Calculated properties

HSE gives C_i defect near the interface of nitrided SiO<sub>2</sub> on the (11-20) face of 4H-SiC (7.3 Å into the 4H-SiC from interface 2, bonded to 1 C + 2 Si at charge +2, bonded to 1 C + 3 Si at charge -2) (remark: one site in one model; this method missed its lab check) an isotropic C-13 hyperfine coupling of the atom with the most spin (charge state +1) of 32.7 MHz.